Simulation summary

[DFT-PBEsol] Ag1 Al5 Cu4 (space group Cm, No. 8), neutral point defect Al_{Cu} (next to 7 Al and 4 Cu), pure-element reservoirs, 30-atom supercell: formation enthalpy = 1.10 eV
[vdW-DF-cx] beta-MgCl2, neutral point defect Cl_{i}, Mg-rich chemical potentials, 72 atoms per supercell, biaxial ε∥ = +1% in (0001) (remark: doubtful: it includes the strain energy of another functional's geometry): formation enthalpy = 5.45 eV
[SevenNet-l3i5 (machine-learned potential)] Al1 As3 Ga2 (space group P21, No. 4), neutral point defect Ga_{Al}, pure-element reservoirs, 24-atom supercell: formation enthalpy = 0.31 eV
[PET-OMAD-S+D3(BJ) (machine-learned potential)] As3 B3 Ga1 Sb1 (space group Pmm2, No. 25), neutral point defect B_{As} (site 2 of 3), pure-element reservoirs, 32-atom supercell: formation enthalpy = 0.97 eV
[DFT-PBEsol] wurtzite AlAs (space group P63mc, No. 186), neutral point defect Al_{i}, 36-atom supercell, As-rich conditions: formation enthalpy = 3.64 eV
[SCC-DFTB+LJ (tight binding)] graphite (C) (space group P63/mmc, No. 194), neutral point defect C_{i}, pure-element reservoirs, 36-atom supercell (remark: doubtful: it includes the strain energy of another functional's geometry): formation enthalpy = 8.40 eV
[DFT (LDA)] Al1 In2 P2 Sb1 (space group P-3m1, No. 164), neutral point defect V_{Al}, pure-element reservoirs, 24-atom supercell: formation enthalpy = 2.20 eV
[PET-OMAD-S (machine-learned potential)] C1 Ge1 Si2 (space group P3m1, No. 156), neutral point defect V_{Ge} (site 2 of 3), pure-element reservoirs, 36-atom supercell: formation enthalpy = -1.40 eV
[DFT-PBEsol] C1 N2 Zr3 (space group P-3m1, No. 164), neutral point defect C_{N}, pure-element reservoirs, 24-atom supercell: formation enthalpy = 1.88 eV
[DFT-PBE] MgCd2ZnO4 (space group Pm), neutral Cd vacancy (site 2 of 2), 32-atom cell, from the pure elements (remark: doubtful: it includes the strain energy of another functional's geometry): formation enthalpy = 4.17 eV
[DFT-PBEsol] Sn1 Ti3 (space group Pm-3m, No. 221), neutral point defect V_{Sn}, 32-atom supercell, Sn-rich conditions: formation enthalpy = 3.59 eV
[PBE+D3(BJ)] S4 Ti1 Zr1 (space group P-3m1, No. 164), neutral point defect V_{Zr}, pure-element reservoirs, 24-atom supercell: formation enthalpy = 8.92 eV